Formula, Symmetry, System, Functional, Remark, Result
monoclinic Ta₂Mg₂O₇, No. 12, -, MACE-MPA-0 (machine-learned potential), -, E_f -2.99 eV/atom
NbS₂, -, free-standing 2D crystal, MS2, -, computed band gap E_g 0.00 eV
trigonal Bi₂RaO₆, No. 162, -, TASK, doubtful, hole effective mass m_h* harmonically averaged over directions 1.787 mₑ
tetragonal Zn₄O₃S, No. 121, +0.8% [110] uniaxial strain, B3LYP, -, computed band gap E_g 2.63 eV
rhombohedral PtP, No. 166, -1.5% biaxial strain parallel to (0001), r2SCAN, -, strain component in the direction normal to (0001) 2.113 %
monoclinic WHfO₅, No. 12, +0.5% [001] uniaxial strain, r2SCAN, -, average volume per atom 14.1 Å³ per atom
monoclinic AgGe₂Te₃, No. 15, -, r2SCAN, -, shortest Ge–X distance (X in the first shell) 2.881 angstrom; first-shell Ge bond distance (max.) 3.016 angstrom
monoclinic Ga₅NPAs₃, No. 8, pressure: 4 GPa, HSE06, -, computed E_g (direct) 0.853 eV